Computed values

L12 PtNi3 [Pm-3m] (FM) was studied in HSE06 (remark: doubtful: it includes the strain energy of another functional's geometry), where its enthalpy of formation equals -0.19 eV/atom.
Within PBEsol, MoRh3Co2 [P-6m2] is found to have a calculated band gap E_g of 0.00 eV.
Hf4MoSe5Te5 [P3m1] was studied in r2SCAN+rVV10, where its mass density equals 7.596 g cm⁻³, its mean NN distance equals 2.725 Å, its a equals 3.779 Å, its lattice parameter c equals 32.57 Å and its Mo-site bond length averaged over the 6 nearest neighbours equals 2.692 Å.
Within r²SCAN, MnNiSb2 [P-3m1] (remark: not the ground state) is found to have a C12 of 53.45 GPa, a C13 of 59.89 GPa, a C33 of 123.3 GPa, a C44 of 48.24 GPa, a maximum local spin moment of 4.015 Bohr magnetons and a Poisson's ratio from the Hill-averaged bulk and shear moduli of 0.291.